First-principles data

With r²SCAN, we obtain for Ca2 O6 Sr1 Te1 (P2_1) a net magnetization of 0.00 μ_B/atom.

Calculations on Ba3 Cl1 I5 (C2/m) with PBE yield a net magnetization of 0.00 μ_B/atom.

With HSE06, we obtain for AgCl2 (P2/c) a net magnetization of 0.00 μ_B/atom.

With r²SCAN, we obtain for K2 N4 W1 Zr1 (I-4) a net magnetization of 0.00 μ_B/atom.

Calculations on LiMnO4 (Cmcm) with PBE yield a net magnetization of 0.00 μ_B/atom.

With PBE, we obtain for YURh6B2 (Fm-3m) a net magnetization of 0.12 μ_B/atom.

Calculations on F1 Tl1 (Cmcm) with r2SCAN+rVV10 yield a net magnetization of 0.00 μ_B/atom.

Calculations on K1 Te2 Ti1 (P-6m2) with r²SCAN (remark: the magnetic order is undecided) yield a net magnetization of 0.00 μ_B/atom.

Calculations on As2 Br1 La3 O7 (P4_2/mnm) with r²SCAN yield a net magnetization of 0.00 μ_B/atom.

With r2SCAN+U, we obtain for Cd1 F7 Ni2 (P2_1/c) a net magnetization of 0.30 μ_B/atom.

Calculations on Lu3CuZn2In3 (P-62m) with r²SCAN yield a net magnetization of 0.00 μ_B/atom.

Calculations on Cs1 Mo3 S3 (P6_3/m) with r2SCAN+rVV10 yield a net magnetization of 0.00 μ_B/atom.

With r2SCAN+rVV10, we obtain for ZrS4 (Cmmm) a net magnetization of 0.00 μ_B/atom.

With r2SCAN+U, we obtain for UV2O6 (P-1) a net magnetization of 0.44 μ_B/atom.

Calculations on Mn4Mo3O13 (I-42m) with PBE yield a net magnetization of 0.00 μ_B/atom.

With PBE, we obtain for Gd2MgAu3 (P-3m1) a net magnetization of 0.00 μ_B/atom.

With r²SCAN, we obtain for Fe1 La2 Mo1 O6 (P2_1/c) a net magnetization of 0.20 μ_B/atom.

Calculations on C2 N5 Ti4 V3 (R-3m) with r²SCAN yield a net magnetization of 0.00 μ_B/atom.

Calculations on Cs2 P7 Rb1 (Cm) with r2SCAN+rVV10 yield a net magnetization of 0.00 μ_B/atom.

With r2SCAN+rVV10, we obtain for Mn2 O4 Rb3 (C2) a net magnetization of 0.00 μ_B/atom.

With r²SCAN, we obtain for ilmenite-type CaPbO3 (R-3) a net magnetization of 0.00 μ_B/atom.

Calculations on Cs2 Hg1 Te2 (Ibam) with PBE yield a net magnetization of 0.00 μ_B/atom.

Calculations on N1 Tl1 Y2 (P6_3/mmc) with r²SCAN yield a net magnetization of 0.00 μ_B/atom.

With HSE06, we obtain for Al1 Lu3 O6 (R-3) a net magnetization of 0.00 μ_B/atom.